Calculated properties

## the gas-phase dissociative electron attachment e⁻ + WCl2Br3 → WClBr3⁻ + Cl
r²SCAN-D4//ωB97X-D3(BJ) results
remark: not checked against measurements
thermochemical threshold energy at 0 K: 0.77 eV

## gas-phase dissociative electron attachment e⁻ + Cu(dmap) → Cu + dmap⁻, dmap: 1-dimethylamino-2-propoxo
B2GP-PLYP-D3(BJ)//ωB97X-D3(BJ) results
remark: not checked against measurements
thermochemical threshold energy at 0 K: 1.37 eV

## gas-phase negative ion formation via e⁻ + ReO2Cl3 → ReO2Cl2⁻ + Cl
B2GP-PLYP-D3(BJ)//ωB97X-D3(BJ) results
remark: not checked against measurements
thermochemical threshold energy at 0 K: -0.59 eV

## gas-phase dissociative electron attachment e⁻ + HfPh(OMe)3 → HfPh(OMe)2⁻ + OCH3
B2GP-PLYP-D3(BJ)//ωB97X-D3(BJ) results
remark: not checked against measurements
thermochemical threshold energy at 0 K: 4.97 eV

## dissociative attachment process e + AsOBr3 → O⁻ + AsBr3 in the gas phase
ωB97M-V//ωB97X-D3(BJ) results
remark: not checked against measurements
thermochemical threshold energy at 0 K: 1.44 eV

## gas-phase ion-pair dissociation e⁻ + YO(OH) → Y(OH)⁺ + O⁻ + e⁻
ωB97M-V//ωB97X-D3(BJ) results
remark: not checked against measurements
thermochemical threshold energy at 0 K: 10.72 eV

## the gas-phase ion-pair formation e⁻ + ZnMe(nBu) → ZnMe⁻ + nBu⁺ (rearranged) + e⁻
PBE0-D3(BJ)//ωB97X-D3(BJ) results
remark: not checked against measurements
thermochemical threshold energy at 0 K: 9.08 eV

## gas-phase dissociative electron attachment e⁻ + NbCl4(NHMe) → NbCl4⁻ + NHMe
PBE0-D3(BJ)//ωB97X-D3(BJ) results
remark: not checked against measurements
thermochemical threshold energy at 0 K: -0.01 eV

## the gas-phase dissociative electron attachment e⁻ + AlCl2(NSi2H6) → AlCl(NSi2H6)⁻ + Cl
CCSD(T)//ωB97X-D3(BJ) results
remark: not checked against measurements
thermochemical threshold energy at 0 K: 2.80 eV

## dissociative attachment process e + IrOI → I⁻ + IrO in the gas phase
ωB97M-V//ωB97X-D3(BJ) results
remark: not checked against measurements; a ground state's spin is unsure; spin-contaminated
thermochemical threshold energy at 0 K: -0.30 eV

## gas-phase reaction e + MoSF → MoF + S⁺ + 2e
CCSD(T)//ωB97X-D3(BJ) results
remark: not checked against measurements; a large triples correction
thermochemical threshold energy at 0 K: 14.92 eV

## gas-phase dissociative electron attachment e⁻ + WCpH2 → WH2⁻ + Cp
PBE0-D3(BJ)//ωB97X-D3(BJ) results
remark: not checked against measurements; a ground state's spin is unsure
thermochemical threshold energy at 0 K: 3.42 eV